DFT-HSE06 predicts that a Si dangling bond (backed by two Si and one O) near the interface of Hf0.5Zr0.5O2/SiO2 on Si(001) (0.5 Å into the Si from interface 4, the lower (001) face of Si against SiO2) (remark: one site in one model; this method failed its lab check) has a transition level above valence band of Si (+1/0) of 0.25 eV, a transition level below conduction band of Si (+1/0) of 0.88 eV, a transition level above valence band of amorphous Hf0.5Zr0.5O2 (+1/0) of 3.54 eV, a transition level below conduction band of amorphous Hf0.5Zr0.5O2 (+1/0) of 1.77 eV, a transition level above valence band of amorphous SiO2 (+1/0) of 4.02 eV and a transition level below conduction band of amorphous SiO2 (+1/0) of 3.45 eV.
optB88-vdW//rev-vdW-DF2 gives SiCl2F2 surface species on a NbSi2(10-12) slab with silicon termination (remark: the same calculation in rev-vdW-DF2 missed its lab check) an adsorption energy (negative if bound) of -0.42 eV and a formation energy (against HF(g), SiH4(g), HCl(g) and H2(g)) of -4.71 eV.
ωB97M-V/SMD//B3LYP-D4 gives the splitting of the germanium–hydrogen bond of Ge(SiH3)2(OH)–H (a cluster mimicking SiGe) by the HF2⁻ anion in water (3 further explicit waters, etchant at 1 mol/L, an alternative to the lowest path found, associative path) (remark: this method missed its lab check; rough, as a constrained structure stands in for a saddle; ωB97M-V's barriers for Ge and SiGe are far above those from measured etch rates) a Gibbs energy barrier at 25 °C (largest rise from the reactants or any minimum reached first) of 111.5 kJ/mol.
rev-vdW-DF2//r2SCAN+rVV10 gives the reaction O-H* + HfCl4 → O-HfCl3* + HCl at a full inhibitor layer of acetic acid (bound by AcOH + OH* → C2H3O2* + H2O; 5.7 per nm²), less one molecule per cell, on model of the native oxide film on cobalt, wurtzite CoO(0001) with bridging OH at a surface density of 5.7 nm⁻² (1.40 nm² cell) (remark: not checked against measurements; this method nearly closes the oxide's gap) a reaction energy (from the separated reactants to the separated products) of -0.31 eV.
a collision-limit estimate on ωB97M(2)//PBE0-D3(BJ) predicts that the gas-phase reaction MoCl5(OMe) → MoCl5 + OMe (remark: not checked against measurements) has a log10 of an upper bound on the high-pressure rate constant in s⁻¹ (200 °C) of -3.7, a log10 of an upper bound on the high-pressure rate constant in s⁻¹ (300 °C) of 0.2 and a log10 of an upper bound on the high-pressure rate constant in s⁻¹ (400 °C) of 3.0.
r2SCAN + Boltzmann transport with a constant mean free path gives HfGa (space group Pbcm) (r2SCAN structure, axes c < b < a) (remark: not checked against measurements) a transverse orbital magnetoresistance Δρ/ρ (averaged over three axes, with field times mean free path at 100 T nm) of 2.7 %, a transverse orbital magnetoresistance Δρ/ρ (averaged over three axes, with field times mean free path at 1000 T nm) of 65 %, a longitudinal orbital magnetoresistance Δρ/ρ (averaged over three axes, with field times mean free path at 100 T nm) of 1.2 % and a longitudinal orbital magnetoresistance Δρ/ρ (averaged over three axes, with field times mean free path at 1000 T nm) of 19 %.
DFT-r2SCAN gives the Ga_Si defect in α-MoSi2 (remark: not checked against measurements) a relaxation volume of 2.2 Å³, a slope of the formation energy with tensile biaxial strain in the (001) plane of 9 meV/% and a slope of the formation energy with tensile strain under uniaxial stress along [100] of 3 meV/%.
rev-vdW-DF2 gives CHCCHCHCHO adsorbed on Mo(110) (remark: this method missed its lab check) an adsorption energy (negative if bound) of -6.22 eV and a formation energy (against CH4(g), H2O(g) and H2(g)) of 2.89 eV.
LC-ωPBE-D3(BJ)/SMD//B3LYP-D4 predicts that the cleavage of the Ga–As bond by H3PO4 in water for the Ga(OH)2(H2O)-AsH2 cluster model of GaAs (1 further explicit water, etchant at 1 mol/L, a path on which the metal first binds the new group) (remark: this method missed its lab check; a structure keeps a stray imaginary mode; includes the metal's uptake of water; the metal may hold too few waters) has a Gibbs energy of the reactant complex relative to the separated reactants (25 °C) of -26.2 kJ/mol.
PBEsol on rescaled r2SCAN geometries predicts that a free-standing 1.21 nm thick (110) film of Rh (space group Fm-3m) (9 atomic layers) (remark: this method missed its lab check on elements' work functions) has a work function of 4.64 eV.
DFT-r2SCAN gives an H atom (neighbours Ga at 1.54 Å (which has 3 O); nearest O at 2.44 and 2.52 Å) at interstitial H (charge -1; as H on metal; nearest metals Ga at 1.5 Å, Zn at 2.5 Å, In at 2.5 Å, Ga at 3.0 Å and Zn at 3.4 Å) in amorphous In-Ga-Zn-O (In:Ga:Zn = 1:3:2) (remark: such values missed their lab check, which had only other elements; a learned potential made the glass; usually not the lowest form at this charge) a quadrupole coupling C_Q of ²H of 0.081 MHz and a field-gradient asymmetry η of 0.12.
r2SCAN+rVV10 predicts that Ge-substituted Pbca ZrO2 (antipolar orthorhombic), Ge/(all cations) = 6.25% (clamped to the polar phase's (111) plane at -2% biaxial strain, in its own lowest orientation, one quasi-random Zr30Ge2O64 cell) has a mean Bader charge of Ge of 2.51 e, a mean Bader charge of Zr of 2.69 e and a mean Bader charge of O of -1.34 e.
vdW-DF2 predicts that atomic fluorine adsorbed on the clean (111) facet of Al (coverage 0.91 per nm²) (remark: the same calculation in r2SCAN+rVV10 missed its lab check) has an adsorption energy (negative if bound) of -5.35 eV and an adsorption energy (against half a free F2 molecule) of -4.43 eV.
r2SCAN+rVV10 on r2SCAN geometries predicts that one Ca atom inserted into an a-C:H network containing 36% hydrogen (charge +1, Fermi level at mid-gap, mean over cells' lowest sites) (remark: not checked against measurements; the glass is a bond-switching model; the glass settled further in some cells; charge or spin leaves the guest in some cells) has a solution energy (against bulk Ca) of 0.13 eV and a solution energy (against a free Ca atom) of -2.11 eV.
HSE06 on r2SCAN geometries gives an In atom (bonded to 6 O; 3.83 Å from the defect) at an O vacancy (charge +2; the missing O was bonded to 3 In and 1 Zn; nearest metals In at 2.1 Å, In at 2.2 Å, Zn at 2.4 Å, In at 2.8 Å and Zn at 3.5 Å) in amorphous In-Ga-Zn-O (In:Ga:Zn = 1:1:2) (remark: such values missed their lab check, which had only other elements; a learned potential made the glass; includes a lasting rearrangement of the glass) a quadrupole coupling C_Q of ¹¹⁵In of 181 MHz.
r2SCAN+rVV10//rev-vdW-DF2 gives the reaction AlHF2* → AlHF* + F* on Ir(111) (remark: the same calculation in rev-vdW-DF2 missed its lab check; the barrier may be too low, as DFT didn't follow the whole path; the barrier may be far too high, as the path may not begin at the reactant's lowest pose) an energy of the transition state relative to the gas-phase reactant of -0.44 eV.
r2SCAN-D4//ωB97X-D3(BJ) predicts that the gas-phase dissociative ionization e⁻ + AlMe2(CH2tBu) → AlMe(CH2tBu)⁺ + CH3 + 2 e⁻ (remark: not checked against measurements) has a thermochemical threshold energy at 0 K of 9.03 eV.
LAK on r2SCAN geometries predicts that an O atom (of a hydroxyl; neighbours Ga at 1.89 Å (which has 4 O), Ga at 2.00 Å (5 O); H at 0.973 Å; 0.97 Å from the defect) at an O vacancy holding two H (charge +2; as one H on metal and a hydroxyl; the missing O was bonded to 4 Ga; nearest metals Ga at 1.8 Å, Ga at 2.0 Å, Ga at 2.2 Å, Ga at 2.2 Å and Ga at 3.3 Å) in amorphous In-Ga oxide (In:Ga = 1:2) (remark: such values missed their lab check; a learned potential made the glass) has a quadrupole coupling C_Q of ¹⁷O of 7.37 MHz and a field-gradient asymmetry η of 0.70.
rev-vdW-DF2 predicts that the reaction CH3C(CH2)CHC(CH2)(CH3)O* → CH3C(CH)CH2* + CH3C(CH2)O* on Ru(10-15) (remark: not checked against measurements) has a reaction energy (each species adsorbed separately) of -0.75 eV.
DD-r2SCAN gives the Si_Zr defect in baddeleyite (O2Zr) (net spin 0 μB at charge 0 and 1 μB at charge -1, in a metastable form at charge 0) (remark: other motions may carry the capture; the host also self-traps holes; from an extrapolated curve; such barriers missed their lab check, and real ones can be far lower) a Marcus capture barrier (hole capture at charge -1) of 0.96 eV.
r2SCAN+rVV10 gives the reaction N-H* + Ru(EtCp)(NC4H4) → N-Ru(EtCp)* + pyrrole (Ru(EtCp)(NC4H4) = (ethylcyclopentadienyl)(pyrrolyl)ruthenium) at a full inhibitor layer of acetylacetone (enol) (bound by Hacac + NH2* → C5H7O2* + NH3; 3.4 per nm²) on a-Si3N4 with 4.3 NH2/nm² and 4.3 NH/nm² (1.16 nm² cell) (remark: not checked against measurements; from a constrained structure, not a true saddle; its edge-sharing tetrahedra may be unusually reactive; one patch of a glass that a learned potential made; the slab has a lower form) a transition-state energy (relative to the separated reactants) of 5.17 eV, an activation barrier (from the adsorbed state) of 5.90 eV and a shift of the transition-state energy by the inhibitor (inhibited less uninhibited surface, each at its best site) of 4.89 eV.
r2SCAN+rVV10 gives a single Ru atom adsorbed on graphene a distance to the nearest C atom (at its lowest site) of 2.24 Å, a height above the clean surface's outermost atom (at its lowest site) of 1.72 Å, a Bader charge (at its lowest site) of 0.46 e and a magnitude of its Hirshfeld spin moment (at its lowest site) of 1.72 μB.
B2GP-PLYP-D3(BJ)//ωB97X-D3(BJ) gives the gas-phase EI fragmentation pathway CHFClI + e⁻ → CHFI + Cl⁺ + 2e⁻ (remark: this method's mean absolute error is over its lab check's limit) a thermochemical threshold energy at 0 K of 16.21 eV.
ωB97M-V//ωB97X-D3(BJ) gives gaseous Si3H8 (name: trisilane) a change in the cation's energy on relaxing from the neutral's geometry of -0.82 eV.
DFT-r2SCAN gives an In atom (bonded to 5 O; 3.96 Å from the defect) at an O vacancy holding one H (charge +1; as H on metal; the missing O was bonded to 3 In and 1 Zn; nearest metals In at 1.9 Å, In at 2.5 Å, Zn at 2.6 Å, In at 2.7 Å and In at 3.3 Å) in amorphous In-Ga-Zn oxide (In:Ga:Zn = 2:1:1) (remark: not checked against measurements; a learned potential made the glass; includes a lasting rearrangement of the glass; without the cell's charged background, about 0.2 eV higher per unit of positive charge; with the core hole its sign may differ) an initial-state In 1s binding-energy shift (relative to its element's mean in the defect-free film) of 0.27 eV and an initial-state In 1s binding-energy shift (relative to the same atom without the defect) of -0.07 eV.
B2GP-PLYP-D3(BJ)//ωB97X-D3(BJ) predicts that the OsF2⁺ + F + 2e⁻ channel in electron ionization of gaseous OsF3 (remark: not checked against measurements) has a thermochemical threshold energy at 0 K of 13.68 eV.
RPBE predicts that a 4-atom Al cluster on Cu(100) (lowest form found, unreacted with the surface) (remark: the same calculation in r2SCAN+rVV10 missed its lab check; a larger cell may hold a lower, longer shape) has a binding energy per atom against isolated adatoms (positive if bound) of 0.23 eV, an energy to detach one atom as an isolated adatom of 0.49 eV, an energy per atom relative to the bulk metal of -0.11 eV, a binding energy per atom against free atoms (positive if bound) of 3.27 eV and an energy to split into adsorbed clusters of 2 and 2 atoms of 0.62 eV.
r2SCAN+rVV10 gives Mg/Ti co-substituted wurtzite AlN with cation-site fractions of 12.5% Mg and 12.5% Ti (stress-free, one quasi-random Al36Mg6Ti6N48 cell) (remark: not checked against measurements) a lattice constant a of 3.169 Å and a lattice constant c of 4.984 Å.
DD-PBE0 on HSE06 geometries gives P_Si–v_Si in low quartz (O2Si) (charge 0, spin 1/2, about C1 symmetry, nucleus: Si with 4 O at 1.61 to 1.62 Å, 3.11 Å from the atom with the most spin) (remark: the isotropic part lacks core polarization) an isotropic ²⁹Si hyperfine coupling a of 0.04 MHz and an axial ²⁹Si hyperfine coupling b (A∥ = a + 2b) of -0.43 MHz.
DFT-r2SCAN predicts that a C dangling bond (backed by three C, a C on a Si site of the top layer) near the interface of SiO2 on the polar faces of 4H-SiC (model 4) (0.9 Å into the 4H-SiC from interface 1, the Si face, (0001), of 4H-SiC against SiO2, total charge 0, reaction: among the atoms of C• + NH3, a step that breaks Si-N and forms C-N) (remark: one path at one site in one model; a more direct path may be much lower; not checked against measurements) has an energy of the transition state relative to the neutral dangling bond alone and NH3 in the gas of 0.91 eV.
r2SCAN+rVV10 predicts that a zero-bias junction of FE Hf0.5Zr0.5O2(001) (Pca2_1) with Ti-terminated TiN(111) on both sides (8 cation planes thick, ordered alloy, rock-salt TiN strained to fit the film, abrupt single-domain model, polarization counted from cubic fluorite, with 1/2 O added for each outermost cation at its top interface, at the bottom electrode) (remark: this method missed its lab check; includes any change in the interface's bonding) has a change in the electron barrier on polarization switching (pointing away from the electrode minus toward it) of 0.37 eV, a change in the electron barrier on polarization switching (pointing away from the electrode minus toward it, scaled to a thick film) of 0.40 eV and an effective screening length of 0.033 Å.
DFT-r2SCAN predicts that a free-standing [100] NW (diameter 0.79 nm) of Al3Ti (space group I4/mmm) (D022 structure, 12 atoms per repeat, as Al9Ti3) (remark: magnetic here, unlike the bulk, perhaps spuriously) has a mean change in bond length on relaxing from the ideal cut of -2.0 % and a largest distance between nuclei across the wire of 6.3 Å.